Compound & Symmetry & System & Method & Atomic volume [Å3/atom] \\
\hline
La6P3As2Bi & C2/m & - & PET-OMat-S (machine-learned potential) & 29.8 \\
In3GaSe3S & R3m & - & SevenNet-l3i5+D3(BJ) (machine-learned potential) & 27.5 \\
Sc3CoPt2 & P4/mmm & -0.75% biaxial strain in the (001) plane & PBEsol & 16.4 \\
Ti3NiTe6 & R-3 & - & r²SCAN+rVV10 & 23.7 \\
Ag5Au2 & I4/mmm & -1% biaxial strain parallel to (100) & PBEsol & 16.6 \\
La2Au2Cu & C2/m & - & PET-MAD-S 1.6 (machine-learned potential) & 24.2 \\
Pb2TaO4 & I4/mmm & - & SCAN+rVV10 & 15.1 \\
Rn & Fm-3m & - & r²SCAN+D3(BJ) & 66.2 \\